Computed values

Sc6MgZnN2 (R32) by DFT-LDA (remark: doubtful: it includes the strain energy of another functional's geometry) => energy of formation -1.03 eV/atom